Calculations on Ca2NiMnO6 in R3 with r²SCAN+U yield a formation energy from the elements of -2.12 eV per atom.